First-principles data

[r²SCAN+rVV10 with HSE06 band edges] Fd-3m ZnRh2O4(100) on P4/nmm CaHBr(001): valence band offset of ZnRh2O4 with respect to CaHBr = 1.10 eV, conduction band offset of ZnRh2O4 with respect to CaHBr = -1.12 eV
[r²SCAN+rVV10 with HSE06 band edges] Fm-3m PbTe(100) covered by C2/m Sc2Si2O7(010): valence band offset of Sc2Si2O7 with respect to PbTe = -3.30 eV, conduction band offset of Sc2Si2O7 with respect to PbTe = 2.70 eV
[r²SCAN+rVV10 with HSE06 band edges] Fm-3m CeO2(110) on I-42d CuBSe2(101): valence band offset of CeO2 with respect to CuBSe2 = -2.46 eV, conduction band offset of CeO2 with respect to CuBSe2 = -1.33 eV
[r²SCAN+rVV10 with HSE06 band edges] P6_3/mmc Mg(0001) on top of Pnma SrZrO3(001) (remark: this method failed a lab check: a barrier's change between two metals on one substrate): n-type Schottky barrier = 0.531 eV, p-type Schottky barrier = 4.77 eV
[r²SCAN+rVV10] Fm-3m Ir(110) on Fd-3m Si(111), fit 4: d_min (film–substrate) = 2.32 Å, interface dipole potential step ΔV = 0.443 eV
[r²SCAN+rVV10] Fm-3m ScSe(100)/Fm-3m TaN(100) junction: work of separation (WoS) = 1.43 J/m2, d_min (film–substrate) = 2.13 Å, contact potential V_c = -0.128 eV
[r²SCAN+rVV10 with HSE06 band edges] P6_3/mmc Ti(0001) on top of P312 SrGeTeO6(0001) (remark: this method failed a lab check: a barrier's change between two metals on one substrate): n-type Schottky barrier = 0.628 eV, p-type Schottky barrier = 4.62 eV
[r²SCAN] Gd3Si5/InP(001) Schottky junction: interfacial energy = -0.0754 J/m2